DFT results

compound, system, theory, remark, minimum C-Mo distance between adsorbate C and surface Mo [angstrom]
C2H4 adsorbed on bare Mo(110), "coverage 0.89 per nm², intact", vdW-DF2, "at best metastable, as a reacted form is lower in r2SCAN+rVV10", 2.25